[HSEsol] Cu7AuIn8Te16 (I-4): formation energy per atom = -0.39 eV atom⁻¹
[r2SCAN+rVV10] Ca2LaIr (Cmcm): magnetic moment per atom = 0.00 μB/atom
[r2SCAN+rVV10] BaHfS3 (barium hafnium sulfide) (Pnma), (100) slab: valence band maximum below the vacuum level = 6.15 eV
[r2SCAN meta-GGA] BaSr2Sn3O9 (C2): V/N = 13.6 Å³/atom
[r2SCAN meta-GGA] Co(ClO4)2 (cobalt diperchlorate) (R-3) (remark: the magnetic order is undecided): magnetic moment per atom = 0.27 μB/atom
[r2SCAN+rVV10] BaZn(SeO3)2 (P2_1/c), (010) slab: valence band maximum below the vacuum level = 6.34 eV
[r2SCAN meta-GGA] NbRe (Cmmm), dilute Y solute: solution energy of Y relative to its pure element = 1.57 eV, solution energy of Y referenced to its chemical potential at saturation = 2.02 eV, volume change per Y solute atom = 5.3 Å3
[HSE06 hybrid DFT] Sr3SbBO3 (P63/mmc): computed smallest direct gap = 3.04 eV
[r2SCAN meta-GGA] Ti4NbIn3 (I4/mmm), (116) surface: E_surf = 1.77 J m⁻²
[r2SCAN+rVV10] Ba3Co10O17 (R-3m): formation energy per atom = -1.71 eV atom⁻¹
[r2SCAN meta-GGA] rock-salt lanthanum monoselenide (Fm-3m): mass density = 6.36 g/cc, energy above the lowest-energy combination of other phases = -114 meV per atom, cohesive energy Ec = 5.49 eV atom⁻¹, electronic DOS g(EF) = 0.64 per eV per atom [lab value: cohesive energy 1062 kJ/mol (extrapolated to 0 K from high temperature, Knudsen effusion mass spectrometry)]
[r2SCAN (on a learned potential's structures, which DFT didn't relax again where its forces were small, with any size correction from that potential's own relaxations)] Sc6CoTe2 (P-62m): hydrogen interstitial migration energy for three-dimensional diffusion = 1.367 eV